DFT results

Formula, Space group, Method, Maximum local spin moment [Bohr magnetons]
Ca2OsBiO6, "R-3, #148", HSE12, 2.265